Calculated properties

formula & symmetry & functional & enthalpy of formation [eV per atom] \\
\hline
Y$_5$LiS$_8$ & I$\bar{4}$ & MACE-MPA-0 (machine-learned potential) & -1.99 \\